First-principles data

At the r2SCAN level, Co4ZnAl3 (Im-3m) shows a bulk modulus B0 of 197 GPa.
According to r2SCAN+rVV10, BaBe2(BO3)F3 (P6322) has a bulk modulus B0 of 81 GPa.
At the r2SCAN+U level, Mn3Fe9O16 (Cm) shows a bulk modulus B0 of 173 GPa.
At the r2SCAN+rVV10 level, La2Th3 (R-3m) shows a bulk modulus B0 of 42 GPa.
At the r2SCAN+rVV10 level, ZnFe2Te4 (I-4) shows a bulk modulus B0 of 32 GPa.
According to r2SCAN, K2BaMgI6 (Cmc21) has a bulk modulus B0 of 11 GPa.
At the PBEsol level, MgCoN (P42/mmc) shows a bulk modulus B0 of 127 GPa.
In the lab, Au (Fm-3m) shows a bulk modulus of 167 GPa (fcc, commercial purity). According to r2SCAN, Au (Fm-3m) has a bulk modulus B0 of 154 GPa.